Calculated properties

Q: What does PET-OMAD-S (machine-learned potential) give for Sr$_3$MgIn (#63)?
A: The volume is 36.9 Å³/atom.